Simulation summary

r2SCAN meta-GGA predicts that Ga3BP4 (Amm2) has an average distance from B to its 4 nearest neighbors of 2.097 Å.